crystal	symmetry	case	theory	remark	result
Zr6Al2GaC3	C2/m	-	HSE03	-	DOS near EF (about ±0.4 eV) 0.303 states/eV per atom; alloy formation enthalpy from the R-3m parent compounds Zr2GaC and Zr2AlC 2.913 meV atom⁻¹
MgCo6P4	P-6m2	-	DFT-LDA	-	DOS near EF (about ±0.4 eV) 0.554 states/eV per atom
HfTaNb7	Cm	-	SG4	-	DOS near EF (about ±0.4 eV) 1.383 states/eV per atom; alloy formation enthalpy from the C2/m parent compounds Ta2Nb7 and Hf2Nb7 5.517 meV atom⁻¹
La3SbBiAs	C2/c	at 1 gigapascals	r2SCAN+SOC	-	DOS near EF (about ±0.4 eV) 0.166 states/eV per atom
CrGa4	Im-3m	-	DFT (PBEsol)	doubtful	DOS near EF (about ±0.4 eV) 0.207 states/eV per atom
Ca2Ag3Au3Ga4	Imm2	-	DFT (PBEsol)	-	DOS near EF (about ±0.4 eV) 0.342 states/eV per atom; isotropic shear modulus μ (Hill approximation) 35.15 GPa; E_Hill 93.06 GPa; maximum zone-centre vibrational frequency of the computational cell 232.0 1/cm; alloy formation enthalpy from the Cmmm parent compounds CaAg3Ga2 and CaAu3Ga2 -19.89 meV atom⁻¹; Poisson's ratio (Voigt–Reuss–Hill average) 0.324
Sn4Ge7Si	P3m1	-	MS2	-	DOS near EF (about ±0.4 eV) 0.152 states/eV per atom
BaLaS2	C2/m	-	r2SCAN meta-GGA	-	DOS near EF (about ±0.4 eV) 0.422 states/eV per atom; maximum zone-centre vibrational frequency of the computational cell 243.7 1/cm
ScTiZr6Cu4	I4mm	-2.4% equibiaxial strain in (001)	HSE06 hybrid DFT	-	DOS near EF (about ±0.4 eV) 0.456 states/eV per atom; energy difference ΔE with respect to the unstrained lattice 10.52 meV atom⁻¹; average in-plane stress (σxx + σyy)/2 (tensile > 0) -3.730 GPa
In2Ge2Te7	Fd-3m	-	DFT (PBEsol)	-	DOS near EF (about ±0.4 eV) 0.800 states/eV per atom
ZrTi3Co4Si4	I4mm	-	DFT-LDA	-	DOS near EF (about ±0.4 eV) 0.764 states/eV per atom
La2Zn2GeSn	Amm2	-	HSE12s	-	DOS near EF (about ±0.4 eV) 0.549 states/eV per atom